Simulation summary

r2SCAN meta-GGA gives monoclinic GaKS2 (space group C2/c) a density of states effective mass for electrons of 0.34 m₀, a 300 K effective density of conduction-band states NC of 4.9e+18 cm⁻³, an energy separation between the two lowest conduction bands of 0.30 eV, a mh* of 2.1 m₀, a mdh* of 3.8 m₀ and an effective DOS Nv (T = 300 K) of 1.9e+20 cm⁻³.
HSE06 hybrid DFT gives triclinic Mo3Ca2O8 (space group P-1) a calculated electronic band gap of 1.7 eV.
r2SCAN+U gives monoclinic Ni2ZnO4 (space group Cm) a shortest Ni–O distance of 1.87 Å and a shortest Zn–O distance of 1.93 Å.
r2SCAN meta-GGA predicts that tetragonal AlIr2Sc (space group P4/mmm) has an unscreened Drude plasma energy of 2.45 eV, an unscreened plasma energy (minimum over polarisation directions) of 1.38 eV, a lowest plasmon excitation energy of 16.58 eV, an opaque-surface solar absorptance α_sol of 45 %, a T_vis of a 10 nm film of 27 % and a width of the hyperbolic frequency range of 0.32 eV.
r2SCAN meta-GGA predicts that Y5Cr2C7 (space group Cmmm) has an elastic constant C44 of 115 GPa, an elastic constant C55 of 38.6 GPa and an elastic constant C66 of 51.5 GPa.
r2SCAN+U gives trigonal IrPdFeO6 (space group P-31c) an average QTAIM atomic volume of Fe of 7.0 Å3, an average QTAIM atomic volume of Pd of 11.8 Å3, an average QTAIM atomic volume of Ir of 10.9 Å3 and an average QTAIM atomic volume of O of 10.7 Å3.
r2SCAN meta-GGA gives Pt3Ag5 (space group C2/m) a N(EF) of 0.56 per eV per atom.
r2SCAN+rVV10 gives triclinic C18H36La2O18S6 (space group P-1) a density of states effective mass for electrons of 11 m₀, a 300 K effective density of conduction-band states NC of 9.7e+20 cm⁻³, an energy separation between the two lowest conduction bands of 0.00 eV, a mh* of 10 m₀, a mdh* of 7.2 m₀ and an effective DOS Nv (T = 300 K) of 4.8e+20 cm⁻³.
r2SCAN+rVV10 gives orthorhombic Hg3Cs2Se4 (space group Ibam) a Cs 5p orbital occupancy per atom of 6.0, a centre of gravity of the occupied Cs 5p states with respect to the top of the valence band of -8.14 eV, a Hg 5d orbital occupancy per atom of 9.9, a centre of gravity of the occupied Hg 5d states with respect to the top of the valence band of -6.28 eV, a Se 4p orbital occupancy per atom of 5.0 and a centre of gravity of the occupied Se 4p states with respect to the top of the valence band of -1.59 eV.
r2SCAN meta-GGA gives tetragonal Al3AuCo2 (space group P4/mmm) an electric field gradient (EFG) Vzz at cobalt nuclei of 1.24 ×10²¹ V/m², a Co quadrupolar asymmetry parameter ηQ of 0.00, a modulus of the cobalt nuclear quadrupole coupling e²Qq/h of 12.6 MHz and a highest pure quadrupole resonance frequency of cobalt of 2.70 MHz.
r2SCAN meta-GGA predicts that orthorhombic Al2CuSc (space group Cmcm) has an enthalpy of formation of -0.5 eV/atom.
r2SCAN+U predicts that Ta2MoO6 (space group P42/mnm) has a shortest Ta–O distance of 1.98 Å and a shortest Mo–O distance of 2.18 Å.